{"formula": "La4N3F", "sg": "Pm-3m", "xc": "r²SCAN", "mass per unit volume [g cm⁻³]": 7.02, "energy above the convex hull of competing phases [meV/atom]": 104, "cohesive energy per atom [eV atom⁻¹]": 5.73, "density of states at the Fermi level [per eV per atom]": 0.31}
{"formula": "monoclinic InSe2", "sg": "P21/c", "xc": "r2SCAN+rVV10", "mass per unit volume [g cm⁻³]": 5.84, "energy above the convex hull of competing phases [meV/atom]": 47, "cohesive energy per atom [eV atom⁻¹]": 3.20}